[r²SCAN+U] triclinic K₃CoF₆ (potassium hexafluorocobaltate(III)) in P-1, #2 (remark: the crystal is unstable): energy to give off F2 = 4.30 eV per molecule
[r²SCAN+U] monoclinic NaLiMn₂O₆ in C2/c, #15: energy of formation = -1.6 eV/atom